Computed values

Calculations on KAcPtO3 (space group C2/m) with HSE06 yield a calculated smallest direct band-gap energy E_g,dir of 2.77 eV, a calculated band gap with SOC of 2.16 eV and a calculated lowest direct bandgap including spin-orbit interaction of 2.76 eV. With r2SCAN, we obtain for rhombohedral Y₃MgN (space group R3̄c, #167) a reflectance (λ = 450 nm) of 47 %, a reflectance (λ = 550 nm) of 44 %, a reflectance (λ = 633 nm) of 46 % and a reflectance (λ = 650 nm) of 47 %.